{"compound": "tetragonal bismuth oxyiodide", "space_group": "P4/nmm", "method": "r2SCAN", "me* [m_e]": 0.32}
{"compound": "Sr3Ag2Te2", "space_group": "R-3m", "method": "r2SCAN, from the Fermi surface", "average plasma frequency ωp [eV]": 2.16}